First-principles data

Within PET-OMAD-S (machine-learned potential), ordered Ga0.6Al0.4P0.4Sb0.6 (space group #160) (+0.5% biaxial strain in the (0001) plane) (remark: without LO-TO splitting) is found to have a highest optical phonon frequency at Γ of 362 1/cm.
Be2RbF5 (space group #5) (+2.25% shear strain between [001] and [010]) was studied in DFT-r2SCAN (remark: without LO-TO splitting), where its highest optical phonon frequency at Γ equals 971 1/cm.
Within DFT-r2SCAN, In2ScLaN4 (space group #12) (remark: without LO-TO splitting) is found to have a highest optical phonon frequency at Γ of 575 1/cm.
Within PET-OMat-S (machine-learned potential), NiTiSi4 (space group #166) (-0.75% uniaxial strain along [11-20]) (remark: without LO-TO splitting) is found to have a highest optical phonon frequency at Γ of 395 1/cm.